| Compound | Symmetry | Case | Functional | Lattice strain perpendicular to the (0001) planes [%] |
|---|---|---|---|---|
| WNbSe2Te2 | P3m1 | (0001) biaxial strain, ε = +1.6% | rev-vdW-DF2 | -0.842 |
| 4H-germanium carbide | - | (0001) biaxial strain, ε = +1% | r2SCAN | -0.206 |